First-principles data

Sc2TaNbO8 (P2) was studied in SevenNet-l3i5 (machine-learned potential), where its bulk modulus equals 169 GPa.
Within WC, a pseudobrookite-type magnesium dititanate(001) slab (10.1 Å film) is found to have an electron affinity of 4.16 eV.